We ran r²SCAN+rVV10 on Fe6/Cu(111) (lowest form found, unreacted with the surface) (remark: this method missed its lab check) and found that its energy gain per atom on clustering of isolated adatoms (positive if clustering is favourable) is 0.70 eV, its single-atom removal energy, referenced to an isolated adatom on the surface is 0.95 eV, its ΔE per atom relative to bulk metal is 1.17 eV, its E_b = (E_slab + n E_atom − E_cluster/slab)/n is 3.72 eV, its energy to split into supported clusters of 4 and 2 atoms is 1.45 eV and its energy to split into supported clusters of 3 and 3 atoms is 1.20 eV.
When a 4-atom Cu cluster on TiN(111) capped by 1 ML F occupying the N sites of the following layer (lowest form found, unreacted with the surface) is calculated with RPBE (remark: the same calculation in r2SCAN+rVV10 missed its lab check; the intact adatom is only metastable; an idealized termination), the energy gain per atom on clustering of isolated adatoms (positive if clustering is favourable) is 1.41 eV and the single-atom removal energy, referenced to an isolated adatom on the surface is 2.05 eV.
When a 4-atom ruthenium cluster adsorbed on the α-cristobalite SiO2(101) surface bearing 2.4 trimethylsiloxy and 2.4 OH groups per nm² (lowest form found, unreacted with the surface) is calculated with r²SCAN+rVV10 (remark: this method missed its lab check; may include a change of the surface itself; an atom lies within the surface; rests on an intact structure that is metastable against reacting with the surface; the flat form isn't level), the energy gain per atom on clustering of isolated adatoms (positive if clustering is favourable) is 2.22 eV, the single-atom removal energy, referenced to an isolated adatom on the surface is 3.24 eV and the energy to split into supported clusters of 2 and 2 atoms is 4.41 eV.
We ran PBEsol on a 5-atom Co cluster on bare cubic TaN(100), distorted (lowest form found, unreacted with the surface) (remark: the same calculation in r2SCAN+rVV10 missed its lab check; the intact adatom is only metastable; a soft, vacancy-free slab, unlike the real crystal) and found that its energy gain per atom on clustering of isolated adatoms (positive if clustering is favourable) is 0.74 eV and its single-atom removal energy, referenced to an isolated adatom on the surface is 1.18 eV.
When the m-HfO2(-111)-supported Ti_3 cluster (bare support) (lowest form found, unreacted with the surface) is calculated with rev-vdW-DF2 (remark: the same calculation in r2SCAN+rVV10 missed its lab check; rests on an intact structure that is metastable against reacting with the surface), the energy gain per atom on clustering of isolated adatoms (positive if clustering is favourable) is 1.09 eV and the single-atom removal energy, referenced to an isolated adatom on the surface is 2.12 eV.
When Bi_4 cluster on monolayer WS2 (lowest form found, unreacted with the surface) is calculated with r²SCAN+rVV10 (remark: this method missed its lab check), the energy gain per atom on clustering of isolated adatoms (positive if clustering is favourable) is 1.85 eV, the single-atom removal energy, referenced to an isolated adatom on the surface is 3.17 eV, the E_b = (E_slab + n E_atom − E_cluster/slab)/n is 2.13 eV and the energy to split into supported clusters of 2 and 2 atoms is 3.26 eV.
When Bi_6 on fully CH3-terminated Si(111) (one CH3 on each top Si atom) (lowest form found, unreacted with the surface) is calculated with HSE06+D3(BJ)//r²SCAN+rVV10 (remark: the same calculation in r2SCAN+rVV10 missed its lab check), the energy gain per atom on clustering of isolated adatoms (positive if clustering is favourable) is 1.97 eV, the E_b = (E_slab + n E_atom − E_cluster/slab)/n is 2.21 eV and the energy to split into supported clusters of 4 and 2 atoms is 1.63 eV.
When a 6-atom In cluster on monolayer 1T-SnS2 (lowest form found, unreacted with the surface) is calculated with rev-vdW-DF2 (remark: the same calculation in r2SCAN+rVV10 missed its lab check; a larger cell may hold a lower, longer shape; rests on an intact structure that is metastable against reacting with the surface), the energy gain per atom on clustering of isolated adatoms (positive if clustering is favourable) is -0.19 eV, the single-atom removal energy, referenced to an isolated adatom on the surface is 0.01 eV and the E_b = (E_slab + n E_atom − E_cluster/slab)/n is 2.36 eV.
When a 5-atom Zn cluster on Ti(0001) (lowest form found, unreacted with the surface) is calculated with r²SCAN+rVV10 (remark: this method missed its lab check; a larger cell may hold a lower, longer shape; the slab's magnetism may be an artefact), the energy gain per atom on clustering of isolated adatoms (positive if clustering is favourable) is 0.21 eV, the single-atom removal energy, referenced to an isolated adatom on the surface is 0.38 eV, the ΔE per atom relative to bulk metal is -0.23 eV, the E_b = (E_slab + n E_atom − E_cluster/slab)/n is 1.92 eV and the energy to split into supported clusters of 3 and 2 atoms is 0.37 eV.
When a 6-atom Mo cluster on bare IrO2(110) (lowest form found, unreacted with the surface) is calculated with RPBE (remark: the same calculation in r2SCAN+rVV10 missed its lab check; may include a change of the surface itself; a larger cell may hold a lower, longer shape; rests on an intact structure that is metastable against reacting with the surface; the thin slab distorts), the energy gain per atom on clustering of isolated adatoms (positive if clustering is favourable) is 0.44 eV and the single-atom removal energy, referenced to an isolated adatom on the surface is 0.09 eV.
When a 6-atom Co cluster on β-Si3N4(10-10) with 4.5 NH2 and 4.5 NH per nm² (lowest form found, unreacted with the surface) is calculated with rev-vdW-DF2 (remark: the same calculation in r2SCAN+rVV10 missed its lab check; may include a change of the surface itself; an atom lies within the surface), the energy gain per atom on clustering of isolated adatoms (positive if clustering is favourable) is 2.08 eV.
We ran PBEsol on 3-atom Sn cluster on the clean buckled-dimer Ge(100)-p(2×2) surface (lowest form found, unreacted with the surface) (remark: the same calculation in r2SCAN+rVV10 missed its lab check; the flat form isn't level) and found that its energy gain per atom on clustering of isolated adatoms (positive if clustering is favourable) is 0.38 eV and its single-atom removal energy, referenced to an isolated adatom on the surface is 0.42 eV.
When Ag_2 cluster on the clean RuO2(110) surface (lowest form found, unreacted with the surface) is calculated with r²SCAN+rVV10 (remark: this method missed its lab check; the slab's magnetism may be an artefact; a cluster changed between flat and heaped in this method), the energy gain per atom on clustering of isolated adatoms (positive if clustering is favourable) is 0.59 eV, the single-atom removal energy, referenced to an isolated adatom on the surface is 1.18 eV, the ΔE per atom relative to bulk metal is 0.87 eV and the E_b = (E_slab + n E_atom − E_cluster/slab)/n is 2.30 eV.
When a 5-atom Bi nanocluster on W(110) with O occupying threefold hollows in a (2×1) superstructure at 50% of a monolayer (lowest form found, unreacted with the surface) is calculated with r²SCAN+rVV10 (remark: this method missed its lab check; the flat form isn't level), the energy gain per atom on clustering of isolated adatoms (positive if clustering is favourable) is -0.20 eV, the E_b = (E_slab + n E_atom − E_cluster/slab)/n is 2.80 eV and the energy to split into supported clusters of 3 and 2 atoms is -0.82 eV.
When a 6-atom Mn cluster on Al(111) (lowest form found, unreacted with the surface) is calculated with RPBE (remark: the same calculation in r2SCAN+rVV10 missed its lab check; a larger cell may hold a lower, longer shape; rests on an intact structure that is metastable against reacting with the surface), the energy gain per atom on clustering of isolated adatoms (positive if clustering is favourable) is 0.60 eV, the single-atom removal energy, referenced to an isolated adatom on the surface is 0.76 eV, the E_b = (E_slab + n E_atom − E_cluster/slab)/n is 2.45 eV, the energy to split into supported clusters of 4 and 2 atoms is 1.06 eV and the energy to split into supported clusters of 3 and 3 atoms is 0.76 eV.
When the Au_2 cluster on a 1T-PtSe2 monolayer (lowest form found, unreacted with the surface) is calculated with PBEsol (remark: the same calculation in r2SCAN+rVV10 missed its lab check), the energy gain per atom on clustering of isolated adatoms (positive if clustering is favourable) is 0.40 eV, the single-atom removal energy, referenced to an isolated adatom on the surface is 0.80 eV, the ΔE per atom relative to bulk metal is 1.64 eV and the E_b = (E_slab + n E_atom − E_cluster/slab)/n is 2.10 eV.